formula; symmetry; theory; result
AgCa2Cu; P21/m; r2SCAN; "intraband plasma frequency 4.84 eV; rms Fermi velocity ⟨v_F²⟩^(1/2) 6.27 ×10⁵ m/s; ρλ 14.3 ×10⁻¹⁶ Ω m²; lowest plasma frequency ω_p 4.13 eV; largest principal value of ω_p 5.80 eV; product of bulk resistivity and mean free path (ρ_0λ) along the optimal axis 10.5 ×10⁻¹⁶ Ω m²"
CrNb2Rh9; P4/mmm; r2SCAN; "intraband plasma frequency 4.46 eV; rms Fermi velocity ⟨v_F²⟩^(1/2) 3.98 ×10⁵ m/s; ρλ 10.8 ×10⁻¹⁶ Ω m²; lowest plasma frequency ω_p 3.01 eV; largest principal value of ω_p 5.03 eV; product of bulk resistivity and mean free path (ρ_0λ) along the optimal axis 8.56 ×10⁻¹⁶ Ω m²"
LaAgSn2; P4/nmm; r2SCAN; "intraband plasma frequency 3.98 eV; rms Fermi velocity ⟨v_F²⟩^(1/2) 5.65 ×10⁵ m/s; ρλ 19.0 ×10⁻¹⁶ Ω m²; lowest plasma frequency ω_p 2.53 eV; largest principal value of ω_p 4.53 eV; product of bulk resistivity and mean free path (ρ_0λ) along the optimal axis 14.9 ×10⁻¹⁶ Ω m²"
NiPt2Rh; P4/mmm; r2SCAN; "intraband plasma frequency 6.73 eV; rms Fermi velocity ⟨v_F²⟩^(1/2) 4.38 ×10⁵ m/s; ρλ 5.36 ×10⁻¹⁶ Ω m²; lowest plasma frequency ω_p 6.58 eV; largest principal value of ω_p 6.81 eV; product of bulk resistivity and mean free path (ρ_0λ) along the optimal axis 5.32 ×10⁻¹⁶ Ω m²"
Sc6CoAs2; P-62m; r2SCAN; "intraband plasma frequency 2.06 eV; rms Fermi velocity ⟨v_F²⟩^(1/2) 2.42 ×10⁵ m/s; ρλ 30.4 ×10⁻¹⁶ Ω m²; lowest plasma frequency ω_p 1.41 eV; largest principal value of ω_p 2.96 eV; product of bulk resistivity and mean free path (ρ_0λ) along the optimal axis 15.6 ×10⁻¹⁶ Ω m²"
YTiAs; P4/nmm; r2SCAN; "intraband plasma frequency 3.32 eV; rms Fermi velocity ⟨v_F²⟩^(1/2) 4.01 ×10⁵ m/s; ρλ 18.6 ×10⁻¹⁶ Ω m²; lowest plasma frequency ω_p 2.08 eV; largest principal value of ω_p 3.80 eV; product of bulk resistivity and mean free path (ρ_0λ) along the optimal axis 14.3 ×10⁻¹⁶ Ω m²"
Pd3SnSr2; R-3m; r2SCAN; "intraband plasma frequency 3.98 eV; rms Fermi velocity ⟨v_F²⟩^(1/2) 5.98 ×10⁵ m/s; ρλ 20.4 ×10⁻¹⁶ Ω m²; lowest plasma frequency ω_p 3.35 eV; largest principal value of ω_p 5.00 eV; product of bulk resistivity and mean free path (ρ_0λ) along the optimal axis 13.5 ×10⁻¹⁶ Ω m²"
Ca2RuZn6; P-3m1; r2SCAN; "intraband plasma frequency 3.67 eV; rms Fermi velocity ⟨v_F²⟩^(1/2) 4.88 ×10⁵ m/s; ρλ 19.0 ×10⁻¹⁶ Ω m²; lowest plasma frequency ω_p 3.64 eV; largest principal value of ω_p 3.72 eV; product of bulk resistivity and mean free path (ρ_0λ) along the optimal axis 18.1 ×10⁻¹⁶ Ω m²"
InRu3Zr2; P4/mmm; r2SCAN; "intraband plasma frequency 4.58 eV; rms Fermi velocity ⟨v_F²⟩^(1/2) 5.80 ×10⁵ m/s; ρλ 15.1 ×10⁻¹⁶ Ω m²; lowest plasma frequency ω_p 4.50 eV; largest principal value of ω_p 4.62 eV; product of bulk resistivity and mean free path (ρ_0λ) along the optimal axis 14.4 ×10⁻¹⁶ Ω m²"
Mn2Pd3Pt; Cmmm; r2SCAN; "intraband plasma frequency 4.56 eV; rms Fermi velocity ⟨v_F²⟩^(1/2) 5.91 ×10⁵ m/s; ρλ 14.8 ×10⁻¹⁶ Ω m²; lowest plasma frequency ω_p 3.87 eV; largest principal value of ω_p 5.17 eV; product of bulk resistivity and mean free path (ρ_0λ) along the optimal axis 12.1 ×10⁻¹⁶ Ω m²"
AlPdSr; Pbcm; r2SCAN; "intraband plasma frequency 3.24 eV; rms Fermi velocity ⟨v_F²⟩^(1/2) 4.85 ×10⁵ m/s; ρλ 25.6 ×10⁻¹⁶ Ω m²; lowest plasma frequency ω_p 1.89 eV; largest principal value of ω_p 4.45 eV; product of bulk resistivity and mean free path (ρ_0λ) along the optimal axis 15.0 ×10⁻¹⁶ Ω m²"
AgFe4Zr; F-43m; r2SCAN; "intraband plasma frequency 3.18 eV; rms Fermi velocity ⟨v_F²⟩^(1/2) 4.40 ×10⁵ m/s; ρλ 24.5 ×10⁻¹⁶ Ω m²; transport spin polarization P_t 65 %"